First-principles data

When a surface W atom (bonded to 10 W, and to 2 C of the adsorbate; 0.1 Å above the adsorbate-free surface's top heavy atom; one of 2 alike) beside intact adsorbed benzaldehyde on pristine tungsten (110) substrate (coverage 0.88 per nm²) is calculated with PBEsol ΔSCF on r2SCAN+rVV10 geometries (remark: its lab check passed, but had no case like this), the binding energy of the W 4f7/2 photoemission line (zero at the Fermi level, calibrated using one measured line) is 31.28 eV and the W 4f7/2 binding energy shift relative to the substrate peak is -0.11 eV.